First-principles data

| Compound | Space group | System | Method | Result |
|---|---|---|---|---|
| Pb₄Ge₇C₅ | Pm, monoclinic | at 10 GPa | TM | density of states within about 0.4 eV of the Fermi level 0.270 states/eV per atom |
| La₄GeAsSe₂ | Cmmm, orthorhombic | - | r2SCAN | density of states within about 0.4 eV of the Fermi level 0.321 states/eV per atom; energy relative to the P2/m order 9.982 meV/atom |
| Zr₄Co₃NiSi₄ | I-42m, tetragonal | +1.5% biaxial strain in the (001) plane, other dimensions held | PBEsol | density of states within about 0.4 eV of the Fermi level 1.154 states/eV per atom; energy relative to the unstrained cell 7.397 meV/atom; mean in-plane stress, positive in tension 5.027 GPa |
| C₈H₈BrNTe₂ | P2₁, monoclinic | - | rVV10 | density of states within about 0.4 eV of the Fermi level 0.098 states/eV per atom |
| CrAu₂ | I4/mmm, tetragonal | - | BLYP | density of states within about 0.4 eV of the Fermi level 0.605 states/eV per atom; largest spin moment on one atom 3.636 μB |
| Pb3TaTi2O9 | P-3m1 | on the lattice of Ba3TaTi2O9 | PBEsol | density of states within about 0.4 eV of the Fermi level 0.262 states/eV per atom |
| La₂SbSe | Fd-3m, cubic | +1.2% biaxial strain in the (001) plane | HSE06 | density of states within about 0.4 eV of the Fermi level 0.343 states/eV per atom |
| PtNiGe₂ | Pm, monoclinic | +2.4% biaxial strain in the (100) plane, other dimensions held | r2SCAN | density of states within about 0.4 eV of the Fermi level 0.313 states/eV per atom; energy relative to the unstrained cell 17.20 meV/atom; mean in-plane stress, positive in tension 7.426 GPa |
| BiVSe₄ | Pnna, orthorhombic | - | PBEsol | density of states within about 0.4 eV of the Fermi level 0.556 states/eV per atom; spin polarisation near the Fermi level 13.02 %; largest spin moment on one atom 0.273 μB |
| HfTiAu₈Zn₆ | Cmmm, orthorhombic | +2.4% uniaxial strain along [100], other dimensions held | PBEsol | density of states within about 0.4 eV of the Fermi level 0.449 states/eV per atom; energy relative to the unstrained cell 4.683 meV/atom; uniaxial stress, positive in tension 3.963 GPa |
| Y2Pt10Zn3Ga | Amm2 | - | SCAN+rVV10 | density of states within about 0.4 eV of the Fermi level 0.379 states/eV per atom |
| SnSi₇C₃Ge₅ | R3m, rhombohedral | - | PBEsol | density of states within about 0.4 eV of the Fermi level 0.135 states/eV per atom; shear modulus (Hill average) 56.06 GPa; Young's modulus (Hill average) 140.6 GPa; elastic constant C11 158.4 GPa; elastic constant C12 59.00 GPa; elastic constant C13 48.12 GPa |
| V2CrCo9 | P4/mmm | - | LDA | density of states within about 0.4 eV of the Fermi level 1.112 states/eV per atom |
| Hf₃VSe₇Te | P3m1, trigonal | - | optB88-vdW | density of states within about 0.4 eV of the Fermi level 0.298 states/eV per atom; spin polarisation near the Fermi level 56.24 %; largest spin moment on one atom 1.478 μB |
| Bi₂Al₃P₃S₃ | Pmm2, orthorhombic | on the lattice of In2Al3P3S3 | N12 | density of states within about 0.4 eV of the Fermi level 0.190 states/eV per atom |
| V10MnCuSi4 | I-42m | at 20 GPa | r2SCAN | density of states within about 0.4 eV of the Fermi level 0.635 states/eV per atom |